Sr$_{2}$MnO$_{2}$F$_{2}$ in I4/mmm (keeping the Sr$_{2}$CuO$_{2}$F$_{2}$ lattice) was studied in hybrid DFT (HSE06), where its density of states N(E) averaged over approximately E$_{F}$ ± 0.2 eV equals 0.076 states/eV per atom and its spin polarization P close to the Fermi level equals -34.14 %.
Within r2SCAN+rVV10, Ti$_{2}$SSe$_{2}$Te in P3m1 is found to have a density of states N(E) averaged over approximately E$_{F}$ ± 0.2 eV of 0.324 states/eV per atom.
Within hybrid DFT (HSE06), Ti$_{6}$Cd$_{2}$Cu in Fmmm is found to have a density of states N(E) averaged over approximately E$_{F}$ ± 0.2 eV of 0.347 states/eV per atom.
Within DFT (PBEsol), Nb$_{3}$Ta$_{2}$Mo in Amm2 is found to have a density of states N(E) averaged over approximately E$_{F}$ ± 0.2 eV of 1.154 states/eV per atom, a G$_{VRH}$ of 47.19 GPa, a Hill Young's modulus E$_{H}$ of 131.5 GPa, an orientationally averaged unscreened plasma frequency of 7.355 eV, a (ρλ)_avg over directions of 5.392 10⁻¹⁶ Ω m² and a ν$_{H}$ of 0.393.